Calculated properties

With HSE06-D3(BJ)//r2SCAN+rVV10, we obtain for the etch step (*Si)2(*SiH)SiH + Br2(g) → (*Si)(*SiH)SiHBr + *SiBr (Br2 breaking the Si-Si back bond) on Si(100)-(2×1), with one H on each dimer atom (1.18 nm² cell) (remark: not checked against measurements) an adsorption energy before reaction (negative if bound) of -0.43 eV, a reaction energy (from the separated reactants to the product) of -1.27 eV and a reaction energy (from the separated reactants to the product, at the best site found) of -1.42 eV.

Calculations on the etch step (*O)2SiF2 + HF(g) → (*O)SiF3 + *OH (HF breaking the Si-O back bond, with a neighbouring group of the surface as the proton's relay; once the site has reacted with 1 HF) on α-cristobalite SiO2(101) with 4.9 single Si-OH groups per nm² (A = 1.63 nm² per surface cell) with ωB97M-V//r2SCAN+rVV10 (remark: not checked against measurements) yield an adsorption energy before reaction (negative if bound) of -0.53 eV and a reaction energy (from the separated reactants to the product) of -0.41 eV.